We ran VASP (PBEsol with hybrid band edges) on germanium (dopant: gallium, concentration: 10^20.37 atoms/cm³, growth temperature: 900 °C) and found that its log10 of the holes per cm³ is 20.37 and its acceptor level is 0.00817 eV.